First-principles data

* CoRh (space group P-6m2): r²SCAN formation energy 0.02 eV/atom
* RaN$_{2}$ (space group C2/c): r²SCAN formation energy -0.51 eV/atom
* Cs$_{2}$AuCl (space group P4/mmm): r²SCAN+rVV10 formation energy -1.32 eV/atom
* Rb$_{2}$Pt$_{3}$O$_{8}$ (space group C2/m): r²SCAN formation energy -0.89 eV/atom
* pyrite TiO$_{2}$: r²SCAN formation energy -3.10 eV/atom; vs observed: TiO2 (rutile, P42/mnm): formation enthalpy = -944 kJ/mol (298 K)
* wolframite InNbO$_{4}$: r²SCAN+rVV10 formation energy -2.56 eV/atom
* Rh$_{2}$BeAl (space group Fm$\bar{3}$m): r²SCAN formation energy -0.92 eV/atom
* K3NiS3 (space group C2/m): r²SCAN formation energy -1.02 eV/atom
* ReFeB (space group Pnma), no spin: r²SCAN formation energy -0.10 eV/atom
* LiMnTiO$_{4}$ (space group Imma): r²SCAN formation energy -2.67 eV/atom
* CsSnSb (space group Imm2): r²SCAN+rVV10 formation energy -0.42 eV/atom
* La$_{3}$SbSe$_{3}$ (space group Pnma): HSEsol formation energy -1.96 eV/atom
* Ra$_{3}$Mo$_{2}$O$_{5}$N$_{2}$ (space group I4/mmm): r²SCAN formation energy -2.04 eV/atom
* Rb$_{7}$Pt$_{6}$Sb$_{4}$ (space group R$\bar{3}$m): r²SCAN+rVV10 formation energy -0.40 eV/atom
* Mg$_{2}$CdAs$_{2}$ (space group Pm): r²SCAN+rVV10 formation energy -0.53 eV/atom
* Pu$_{2}$Pt$_{3}$Au (space group R$\bar{3}$m): GGA-PBE formation energy -0.72 eV/atom
* LaFeO$_{2}$ (space group R$\bar{3}$m): r²SCAN+U formation energy -2.54 eV/atom
* Li$_{2}$HfN$_{2}$ (space group P6$_{3}$mc): r²SCAN formation energy -1.18 eV/atom
* Fe2PtGe (space group I-4m2): r²SCAN formation energy -0.13 eV/atom
* MnH2CPO6 (space group C2/m): r²SCAN+U formation energy -1.81 eV/atom
* BaZr(BO$_{3}$)$_{2}$ (space group P2$_{1}$/m): r²SCAN formation energy -3.13 eV/atom
* Ta$_{5}$Ge$_{4}$ (space group I4/m): r²SCAN formation energy -0.11 eV/atom
* Lu$_{2}$BiO$_{4}$I (space group P4mm): optB86b-vdW formation energy -2.64 eV/atom
* BiCuCr2O6 (space group P1): r²SCAN formation energy -1.63 eV/atom